compound	space group	method	E_f [eV per atom]
TiAlTa2C4	P2/m	r²SCAN+D3(BJ)+SOC	-0.62